Calculated properties

Formula	Space group	Method	Plasma frequency [eV]	Rms Fermi velocity [×10⁵ m/s]	Resistivity times mean free path [×10⁻¹⁶ Ω m²]	Lowest plasma frequency [eV]	Highest plasma frequency [eV]	Resistivity times mean free path along best axis [×10⁻¹⁶ Ω m²]
tetragonal Y₂MgInC	P4/mmm, no. 123	DFT (r2SCAN)	3.89	4.65	15.8	3.57	4.46	11.8